| Formula | System | Functional | Remark | net growth per cycle of aluminum at a deposition temperature of 300 °C [atoms/nm²] | net growth per cycle of copper at a deposition temperature of 300 °C [atoms/nm²] | net growth per cycle of aluminum at a deposition temperature of 400 °C [atoms/nm²] | net growth per cycle of copper at a deposition temperature of 400 °C [atoms/nm²] |
|---|---|---|---|---|---|---|---|
| thermal ALD of CuAl on Al/Cu-terminated η2-CuAl(001) (axes b < c < a) from [CuI]3, then Al(CH3)3, then H2 | doses: 10 Pa for 2 s then 100 Pa for 10 s then 100 Pa for 10 s, with 5 s purges | a mean-field microkinetic model on r²SCAN+rVV10//rev-vdW-DF2 (worse than guessing on published processes) | this model missed its lab check; growth may be false or begin too cold, as the functionals may put it too far downhill; growth from the precursor alone may be false; saturation is unsure, as dense layers rebuild the surface; unlimited, CVD-like growth from an endless supply of gas, off the film's composition | 170 | 2100 | 6300 | 37000 |